[r2SCAN+rVV10] a shorted capacitor of wurtzite Al0.86Sc0.14N (0001) between N-ended VN(111) electrodes, 8 cation planes thick, ordered alloy with zigzag chains of the rarer cation, rock-salt VN strained to fit the film, abrupt single-domain model (remark: not checked against measurements): mean out-of-plane polar cation-anion offset in the bulk = 0.56 Å